First-principles data

[r2SCAN molecular dynamics] rearranged form of amorphous HfO2 with F, recoil ejection of HfF4 from the surface, kick along the outward normal to the group HfF4 as a whole with ligands that it shared with its neighbours, which has 2 Hf-O and 3 F-Hf bonds to the surface and whose Hf lies 1.90 Å below the highest atom, 1.19 nm² cell at 0 K (remark: not checked against measurements; may be off, as the trajectory didn't conserve energy well; a learned potential made the glass): estimated asymptotic outward kinetic energy of HfF4 for an initial recoil energy of 11.81 eV = 0.07 eV